Calculated properties

Pca2₁ ZrO2 with 6.25% Lu on cation sites, compensated by vacancies on 1.56% of O sites, (111) film, 0% biaxial strain, Zr30Lu2O63 SQS cell, single domain, axis 1 = long axis, axis 3 ∥ P (fluorite reference) / r2SCAN (remark: not checked against measurements) / elastic modulus C44: 80 GPa / elastic modulus C55: 74 GPa / elastic modulus C66: 108 GPa
Ni_2/O-TiN(111) (full O layer on the next N sites), lowest-lying isomer found, unreacted with the support / r2SCAN+rVV10 (remark: this method missed its lab check; rests on an intact structure that is metastable against reacting with the surface; an idealized termination) / binding energy per atom relative to isolated adatoms (positive = bound): -0.02 eV / adatom detachment energy (one atom, final state an isolated adatom): -0.04 eV / formation energy per atom with respect to bulk metal: 2.35 eV / per-atom atomisation energy of the adsorbed cluster into gas-phase atoms, leaving the clean slab: 2.50 eV
β-Si3N4(0001) (NH2: 6.0 nm⁻², NH: 6.0 nm⁻²), band of the umbrella of CH3 bonded to N (mixed with the antisymmetric deformation of CH3 bonded to Si; 2 modes per cell) at the reacting site after the step N-H* + SiMe3(NMe2) → N-SiMe2(NMe2)* + CH4, A_cell = 1.5 nm² / rev-vdW-DF2 (remark: not checked against measurements; the product may have lower forms) / infrared intensity per cell for polarization perpendicular to the surface: 1.3 km/mol
V_O complex with 2 N replacing 2 neighboring O, near the a-Al2O3/a-InGaZnO4 interface, in the amorphous InGaZnO4, 0.2 Å away from interface 1 / HSE06 (remark: one site in one model) / net spin magnetic moment in charge state 0: 0.00 μ_B